DFT results

Crystal, Space group, Case, Functional, Remark, Result
WSSe, "P-3m1, #164", "two-dimensional (2D) nanosheet, thickness of 2 layers", LDA, -, direction-averaged hole mass mh (harmonic mean) 1.270 m₀
Hg2Mg(110) surface, "I4/mmm, #139", 13.8 Å thick film, PBEsol, -, average DOS within approximately ±0.2 eV of the Fermi level 0.343 states/eV per atom
Nb5C2N3, "P-6m2, #187", "V_{N}⁰ defect (site 2 of 2), 40-atom simulation cell, with respect to the elemental phases", PET-MAD-S 1.6 (machine-learned potential), -, formation energy 3.78 eV
vacancy-ordered double perovskite WCs2Cl6(110) surface, "Fm-3m, #225", 7.2 Å thick film, r2SCAN, -, average nearest-neighbor distance ⟨dNN⟩ 2.635 Å; geometric slab thickness excluding atomic radii 6.830 Å; shortest nearest-neighbor distance 2.355 Å
Zr2Ga, I4/mcm, "(100) surface, 13.2 Å film", PET-MAD-S 1.6 (machine-learned potential), -, E_surf 2.16 J m⁻²
MnMgGe(100) surface, "P4/nmm, #129", 9.7 Å thick film, r2SCAN, doubtful, work function Φ 4.12 eV
ordered Al0.375In0.125Ga0.5As, "P3m1, #156", -, PET-MAD-S 1.6 (machine-learned potential), -, E_form -0.48 eV/atom
ordered Mg0.5Cd0.5Te, "I-42d, #122", -, PBEsol, -, Hill-averaged shear modulus GH 12.67 GPa; VRH Young's modulus 34.25 GPa; elastic modulus C11 48.51 GPa; elastic modulus C12 33.24 GPa; elastic modulus C13 33.43 GPa; elastic modulus C33 49.25 GPa
ordered AlP0.5As0.5, "Pmn21, #31", -, PET-OMAD-S (machine-learned potential), -, atomic volume 21.6 Å³ per atom
awaruite (FeNi3), -, "(111) surface plane, 8.2 Å thick film", PBE, -, average DOS within approximately ±0.2 eV of the Fermi level 0.843 states/eV per atom; spin polarization ratio near the Fermi energy -69.33 %; largest single-site spin moment (m_max) 2.970 μB
MoP, P-6m2, "(11-20) surface, 4.9 Å film", rev-vdW-DF2, doubtful: it includes the strain energy of another functional's geometry, E_surf 2.53 J m⁻²
ordered La2Hf1.5Ti0.5O7, "R-3m, #166", -, PBE, -, computed energy band gap 3.35 eV